Calculated properties

Task: estimate the rev-vdW-DF2 result for a layer of atomic F on the Al-terminated θ-CuAl2(001) surface (9.6 × 10¹⁴ F atoms/cm²) (remark: this method missed its lab check on pure metals; the layer reconstructs the surface, and other reconstructions may be lower).
Answer: mean adsorption energy per F atom (F taken from gaseous HF minus ½ H2, negative if exothermic) -1.89 eV

Task: estimate the RPBE on rescaled rev-vdW-DF2 geometries result for a layer of atomic F on the Si-terminated tetragonal MoSi2(112) surface (4.8 × 10¹⁴ F atoms/cm²) (remark: the same calculation in rev-vdW-DF2 missed its lab check on pure metals).
Answer: mean adsorption energy per F atom (F taken from gaseous HF minus ½ H2, negative if exothermic) -1.43 eV